| Compound | Symmetry | Case | Method | Remark | Result |
|---|---|---|---|---|---|
| O at the Σ11 (332)[1-10] symmetric tilt grain boundary in bcc Mo | - | one solute atom per 0.93 nm² | r2SCAN | only its sign was checked against measurements | ΔW_sep per solute atom (Rice-Wang), solute at the most stable site of either fracture surface, negative for embrittlement -1.21 eV; ΔW_sep (solute at its lowest-energy fracture-surface site) -0.21 J/m^2 |
| bare Cu(111) surface | - | reaction aniline → NHPh* + H* (by N-H scission), 0.88 nm² cell, gas at 10 Pa | transition-state theory on optB88-vdW//r2SCAN+rVV10 | r2SCAN+rVV10 missed its lab check on sticking probabilities; assumes that the H is carried off | log10 of the net rate per site in s⁻¹ at 150 °C, for this reaction in the absence of competing ones -5.7; log10 of the net rate per site in s⁻¹ at 250 °C, for this reaction in the absence of competing ones -4.7; log10 of the net rate per site in s⁻¹ at 350 °C, for this reaction in the absence of competing ones -4.0; log10 of the net rate per site in s⁻¹ at 450 °C, for this reaction in the absence of competing ones -3.5 |
| non-polar orthorhombic (Pbcn) Hf0.5Zr0.5O2 with Ti on 3.12% of the cation sites | - | stress-free, one quasi-random Zr16Hf15TiO64 cell | HSE06 on r2SCAN+rVV10 geometries | not checked against measurements | energy referenced to the polar Pca21 structure 10.0 meV per formula unit |
| gas-phase ion-pair formation e⁻ + GeMe3(SiH3) → GeMe2(SiH3)⁺ + CH3⁻ + e⁻ | - | - | CCSD(T)//ωB97X-D3(BJ) | not checked against measurements | thermodynamic threshold energy at 0 K 9.82 eV |
| L12 Al3Sc | Pm-3m | (110) top surface, current in that plane and perpendicular to [001], single crystal with fully diffuse surfaces | r2SCAN + a Boltzmann size-effect model | not checked against measurements; its bulk resistivity comes from a calculation that missed its lab check | electrical resistivity as a 5 nm thin film at 295 K 15.7 uOhm cm; electrical resistivity as a 10 nm thin film at 295 K 11.3 uOhm cm; electrical resistivity as a 20 nm thin film at 295 K 8.72 uOhm cm |
| an interstitial N2 molecule in amorphous In-Ga oxide (In:Ga = 1:1) | - | at a site beside a void where it rests at charge 0 as an N2 molecule, with N bonded to In at 2.60 Å, and N bonded to Ga at 2.28 Å, Fermi level at the conduction band minimum, against N2 gas | HSE06 (relaxed in HSE06) | a learned potential made the glass; not checked against measurements; without dispersion; one site in one model | charged-state formation energy (q = 0) 0.85 eV |
| surface-fluorinated α-Al2O3(0001), 10.2 F nm⁻² | - | reaction Al* + 3 F* + HI(g) → Al vacancy + AlF2I(g) + HF(g) at a top Al atom (originally bonded to 3 F and 3 O), in a rebuilt form of the surface, 1.37 nm² cell | HSE06-D3(BJ)//r2SCAN+rVV10 | r2SCAN+rVV10 missed its lab check on which materials etch; the starting site has a lower form; the surface has many rebuilt forms, and lower ones may exist | ΔE_overall per atom removed 4.75 eV |
| wurtzite AlN with Sc on 25% of the cation sites | - | (0001) film at -1% biaxial strain, one quasi-random Al36Sc12N48 cell | r2SCAN+rVV10 | not checked against measurements | static dielectric constant perpendicular to c at fixed strain 8.92; static dielectric tensor component ε_33 at fixed strain 11.41 |
| InP | F-43m | in compression along [111], other stresses relaxed | r2SCAN | - | d_min(In–P) at peak stress (neighbor pairs of the unstrained lattice) 2.48 Å; maximum In–P bond length at peak stress (bonds as defined in the unstrained crystal) 2.58 Å |
| the gas-phase dissociative ionization e⁻ + RuCl3(OH) → RuCl3⁺ + OH + 2 e⁻ | - | - | r2SCAN-D4//ωB97X-D3(BJ) | not checked against measurements | thermodynamic threshold energy at 0 K 11.89 eV |
| wurtzite AlN | P63mc | interstitial O, in its lowest form at each charge | DD-r2SCAN | the same atoms are lower as another defect; not checked against measurements | Ω_rel for q = +1 with E_F at the valence-band maximum 10.5 Å³; relaxation volume for q = +1, E_F at the CBM 17.5 Å³; biaxial strain coefficient of the formation energy ((001) plane, tensile strain positive) in charge state +1, Fermi energy at the valence-band maximum -137 meV/%; dE_f/dε for uniaxial stress ∥ [100] (ε > 0 in tension, q = +1, E_F = E_VBM, min. over orientations) -73 meV/%; maximum strain derivative of the defect formation energy over orientations, uniaxial tension along [100], charge state +1, Fermi level at the VBM 1 meV/% |
| adsorbate-free Si(001)-(2×1) strained biaxially by −3.0% in the surface plane | - | reaction SiH3CH3(g) → SiH2CH3* + H* (dissociative adsorption) at the two atoms of one dimer (bare Si and bare Si), 2.22 nm² cell | HSE06-D3(BJ)//r2SCAN+rVV10 | r2SCAN+rVV10 missed its lab check on barriers | transition-state energy relative to the adsorbed state 0.37 eV; ΔE‡ measured from the infinitely separated reactants -0.34 eV; reverse activation energy 2.05 eV |
| Cl-passivated Ge(110) | - | reaction GeH4(g) + Cl* → GeH3* + HCl(g) (exchange with a surface group; the two bonds swap partners) at a surface Ge atom, 1.36 nm² cell | r2SCAN+rVV10 | not checked against measurements; a state may be no true minimum; includes the strain of a crowded layer | E_a,rev (from adsorbed products) 0.24 eV |
| C | Fd-3m | Mg on C's site, charge 0, spin 1, about C3v symmetry, nucleus: C with 4 C at 1.49 to 1.56 Å, 1.49 Å from the atom with the most spin, mean of 6 alike | r2SCAN on HSE06 geometries | in a test radical the isotropic part was over 25% off the all-electron value | ¹³C Fermi contact term a -6.41 MHz; dipolar ¹³C hyperfine coupling constant T (A∥ = a_iso + 2T) 1.27 MHz |
| InGaZnO4 | P2/m | N on O's site next to Sn on In's site, with its cations ordered, in its lowest form at each charge | r2SCAN | the pair may not be bound; not checked against measurements | Ω_rel for q = +1 with E_F at the valence-band maximum 2.9 Å³; relaxation volume for q = +1, E_F at the CBM 6.0 Å³ |
| gaseous CrMe2 | - | name: dimethylchromium | ωB97X-D3(BJ) | - | distance between the central Cr atom and a coordinating C atom 2.036 Å; carbon–chromium–carbon angle 116 ° |